Computed values

* gaseous YCl3(SMe2)⁺, doublet, cation of: trichloro(dimethyl sulfide)yttrium: ωB97X-D3(BJ) max. bond angle Cl-Y-S 79 deg